DFT results

NaLiMgSe2 [P3m1] / r2SCAN / theoretical band-gap energy: 2.83 eV
Ba3Ga3N5 [P-1] / HSE06 / theoretical band-gap energy: 2.33 eV
Tl2BaMo2O8 [R-3m] / GW (G0W0 from r²SCAN) / theoretical band-gap energy: 5.82 eV
C10H15Cl [P-1] / HSE06 / theoretical band-gap energy: 6.65 eV